| compound | system | method | remark | Bader charge on C in the ground state [e] | net Bader charge of the core-ionized carbon atom, core-hole charge included [e] | Bader electrons gained by the adsorbate upon core-hole creation (overestimates the charge transfer) |
|---|---|---|---|---|---|---|
| amorphous SiO2 surface at a coverage of 4.1 OH per nm² | C atom (in C3H8HfN; bonded to 3 H and N) of the adsorbed product of the step O-H* + (O)2Hf(NEtMe)2* → (O)3Hf(NEtMe)* + HNEtMe (earlier: Hf(NEtMe)4 binds at O-H and loses NEtMe as HNEtMe, then the grafted group loses NEtMe as HNEtMe to another O-H), adsorbate coverage of 0.69 per nm² | r2SCAN on r2SCAN+rVV10 geometries | one small patch, and a learned potential made the glass; the surface is metastable, as it has a lower form; the product may have lower forms | 0.39 | -0.75 | 0.14 |
| bare Ru(0001) | C atom (bonded to F, and to 3 Ru of the surface) of intact adsorbed CF, coverage 0.99 per nm² | r2SCAN on r2SCAN+rVV10 geometries | - | 0.16 | -0.33 | 1.22 |